monoclinic Sc₃Zr₂N₄ in No. 12 (elements: metals) was studied in r²SCAN, where its minimum swap energy ΔE_swap over pairs of unlike atoms equals -0.05 eV.
FeIr7 in Fm-3m (elements: metals) was studied in r²SCAN, where its minimum swap energy ΔE_swap over pairs of unlike atoms equals 0.50 eV.
Within r²SCAN, Hf4Al3 in P6/mmm (elements: metals) is found to have a minimum swap energy ΔE_swap over pairs of unlike atoms of 2.72 eV.
Within r²SCAN, trigonal GaGeO₃ in No. 162 (elements: metals) is found to have a minimum swap energy ΔE_swap over pairs of unlike atoms of 0.47 eV.
orthorhombic La₂ZrO₅ in No. 62 (elements: metals) was studied in r²SCAN, where its minimum swap energy ΔE_swap over pairs of unlike atoms equals 1.91 eV.